{"formula": "Pt4Cu", "sg": "#166", "xc": "MEAM (force field)", "volume [Å³/atom]": 14.6}